DFT results

Formula; Space group; System; Functional; Remark; Surface energy γ [J m⁻²]
Pd3Ir (010) surface; P2_1/m; 3.9 Å film; LDA; -; 2.59
Sn4Ge3 (001) surface; C2/m; 18.4 Å film; optB88-vdW; doubtful: it includes the strain energy of another functional's geometry; 0.34
SrCsBr3 (100) surface; Pnma; 16.8 Å film; PBEsol; -; 0.22
CuAlTe2; I-42d; (110) surface, 8.6 Å film; PBEsol; doubtful: it includes the strain energy of another functional's geometry; 0.41
In5P3As2 (100) surface; I-4m2; 4.3 Å film; PBE; -; 0.42
L12 NiFe3 (111) surface; -; 6.2 Å film; MEAM (force field); -; 2.01
Fe2Si (10-10) surface; P-3m1; 6.7 Å film; MACE-MPA-0 (machine-learned potential); -; 2.30
In3PSb2 (010) surface; Imm2; 20.1 Å film; PBE; doubtful: it includes the strain energy of another functional's geometry; 0.35